Calculated properties

According to transition-state theory on r²SCAN+rVV10, the reaction O-[C3H9Si]* + HfCl4 → O-HfCl3* + [C3H9Si]Cl at a full inhibitor layer of (dimethylamino)trimethylsilane (bound by SiMe3(NMe2) + H* → SiC3H9* + C2H7N; 2.5 per nm²), less one molecule per cell, on hydroxylated α-cristobalite SiO<sub>2</sub>(101) (4.9 single silanols/nm²) (1.63 nm² cell, gas at 10 Pa) (remark: not checked against measurements; with estimated vibrations) has a log10 of the net turnover frequency in s⁻¹ at 150 °C, neglecting competing reactions of -13.0, a log10 of the net turnover frequency in s⁻¹ at 250 °C, neglecting competing reactions of -10.7 and a log10 of the net turnover frequency in s⁻¹ at 350 °C, neglecting competing reactions of -9.1.
According to rev-vdW-DF2//r²SCAN+rVV10, a full inhibitor layer of tris(dimethylamino)(methyl)silane (bound by SiMe(NMe2)3 → SiC7H20N3* + ½ H2) on clean (100) surface of TiN (1.78 nm² cell, 1.1 molecules per nm²) (remark: r2SCAN+rVV10 missed its lab check on layers' densities and losses; its electronic state is in doubt; this layer may not form) has an average ΔE of reaction per molecule of -0.61 eV.
At the rev-vdW-DF2//r²SCAN+rVV10 level, the reaction O-H* + GaMe3 → O-GaMe2* + CH4 (GaMe3 = trimethylgallium) at a full inhibitor layer of (dimethylamino)trimethylsilane (bound by SiMe3(NMe2) + H* → SiC3H9* + C2H7N; 2.5 per nm²), less one molecule per cell, on a-HfO<sub>2</sub> with a surface OH coverage of 6.7 per nm² (1.19 nm² cell) (remark: not checked against measurements; one patch of a glass that a learned potential made) shows an apparent barrier (transition state vs. separated reactants) of -0.51 eV, an energy barrier with respect to the adsorbed state of 0.32 eV, a shift of the transition-state energy by the inhibitor, inhibited less uninhibited surface, each at its best site of -0.08 eV, an E(adsorbed products) − E(separated reactants) of -2.29 eV and a reaction energy from the separated reactants to the separated products of -2.07 eV.
At the transition-state theory on r²SCAN+rVV10 level, MoCl5 adsorbed on a full inhibitor layer of (dimethylamino)trimethylsilane (bound by SiMe3(NMe2) → SiC5H14N* + ½ H2; 2.2 per nm²) on clean Ru(10-10) surface (0.92 nm² cell, gas at 10 Pa) (remark: not checked against measurements; r2SCAN+rVV10's magnetism here may be an artefact; with estimated vibrations) shows a log10(equilibrium coverage) of the molecularly adsorbed species at 400 °C, as a fraction of sites and with reactions neglected of 0.0.
At the rev-vdW-DF2//r²SCAN+rVV10 level, the reaction Ru(tmm)(CO)3 → Ru(tmm)(CO)2* + CO* (Ru(tmm)(CO)3 = tricarbonyl(trimethylenemethane)ruthenium) at a full inhibitor layer of 2,2,6,6-tetramethyl-3,5-heptanedione (enol) (bound by Hthd → C11H19O2* + ½ H2; 1.3 per nm²), less one molecule per cell, on bare Cu(111) (1.48 nm² cell) (remark: not checked against measurements; an unconfirmed saddle; the inhibitors move aside, over an unknown barrier) shows a shift of the transition-state energy by the inhibitor, inhibited less uninhibited surface, each at its best site of -0.16 eV.
At the r²SCAN+rVV10 level, the reaction C4H9S* → C4H8 + SH* at a full inhibitor layer of butanethiol (bound by BuSH → C4H9S* + ½ H2; 6.1 per nm²) on clean W(110) surface (1.48 nm² cell) shows a length of the new H-S bond in the product of 1.39 Å.
According to rev-vdW-DF2//r²SCAN+rVV10, the reaction C6H9* + H2 → hexyne + H* at a full inhibitor layer of 3-hexyne (bound by hexyne → C6H9* + ½ H2; 3.4 per nm²) on clean Co(0001) surface (1.47 nm² cell) (remark: r2SCAN+rVV10 missed its lab check on layers' densities and losses; a higher saddle may lie on the way; a lower path may exist) has an apparent barrier (transition state vs. separated reactants) of -0.29 eV and a maximum activation energy from any minimum along the reaction path of 0.26 eV.
According to HSE06-D3(BJ)//r²SCAN+rVV10, the reaction O-H* + Ru(tmm)(CO)3 → O-Ru(CO)3(tmm·H)* (Ru(tmm)(CO)3 = tricarbonyl(trimethylenemethane)ruthenium) on Si(100)-(2×1), with one OH and one H on each dimer, and every OH on the same side of the row (1.18 nm² cell) (remark: not checked against measurements) has an E(adsorbed products) − E(separated reactants) of -0.56 eV.